Simulation summary

compound  space group  theory  result
PuAuSbH  P4/nmm  DFT (r2SCAN)  DOS(E_F) (with SOC) 0.47 per eV per atom
NiRuSn4  I4/mcm  DFT (r2SCAN)  DOS(E_F) (with SOC) 0.41 per eV per atom
Y6Ir5Zn  Immm  DFT (r2SCAN)  DOS(E_F) (with SOC) 0.43 per eV per atom; cohesive energy with SOC 5.61 eV/atom
RuPt2  Immm  DFT (r2SCAN)  DOS(E_F) (with SOC) 1.20 per eV per atom; cohesive energy with SOC 5.44 eV/atom
BaSnAs2  I4/mcm  r2SCAN+rVV10  DOS(E_F) (with SOC) 0.02 per eV per atom
Tl2AgMnBr6  C2/m  r2SCAN+U+rVV10  DOS(E_F) (with SOC) 0.14 per eV per atom
Sr2Au2Ge  C2/m  DFT (r2SCAN)  DOS(E_F) (with SOC) 0.43 per eV per atom
TlCePa2O8  I-4m2  DFT (r2SCAN)  DOS(E_F) (with SOC) 0.48 per eV per atom
Hf4N3  I4/mmm  DFT (r2SCAN)  DOS(E_F) (with SOC) 0.40 per eV per atom; cohesive energy with SOC 7.11 eV/atom
Ag4BiF10  I4/m  DFT (r2SCAN)  DOS(E_F) (with SOC) 0.22 per eV per atom
Ba5Pt  Pmma  DFT (r2SCAN)  DOS(E_F) (with SOC) 0.92 per eV per atom
ThHf2N4  Cmcm  DFT (r2SCAN)  DOS(E_F) (with SOC) 0.016 per eV per atom
YScW2C3  Cm  DFT (r2SCAN)  DOS(E_F) (with SOC) 0.22 per eV per atom; cohesive energy with SOC 7.02 eV/atom
LaRh4Sn  F-43m  DFT (r2SCAN)  DOS(E_F) (with SOC) 0.87 per eV per atom
FrGaGe  P-6m2  DFT (r2SCAN)  DOS(E_F) (with SOC) 0.02 per eV per atom
Mg3Au2Zn2  Cmmm  DFT (r2SCAN)  DOS(E_F) (with SOC) 0.28 per eV per atom
ScZr2Au3  Cmmm  DFT (r2SCAN)  DOS(E_F) (with SOC) 0.67 per eV per atom
Pd2PtSb  P4/mmm  DFT (r2SCAN)  DOS(E_F) (with SOC) 0.78 per eV per atom
B1 PbSe  -  r2SCAN+rVV10  DOS(E_F) (with SOC) 0.00 per eV per atom
Sr2ScAg3Sn4  P-4m2  DFT (r2SCAN)  DOS(E_F) (with SOC) 0.34 per eV per atom
TaMnP  P21/m  DFT (r2SCAN)  DOS(E_F) (with SOC) 0.41 per eV per atom; cohesive energy with SOC 5.46 eV/atom
USb2  P4/nmm  r2SCAN+rVV10  DOS(E_F) (with SOC) 0.59 per eV per atom
NiPtZn2  Pmmn  DFT (r2SCAN)  DOS(E_F) (with SOC) 0.35 per eV per atom; cohesive energy with SOC 3.58 eV/atom
YRuIrP2  I-4m2  DFT (r2SCAN)  DOS(E_F) (with SOC) 0.32 per eV per atom; cohesive energy with SOC 5.73 eV/atom